| crystal | symmetry | functional | V/N [Å³/atom] |
|---|---|---|---|
| BaSrCdTeO6 | Cm | BLYP | 15.4 |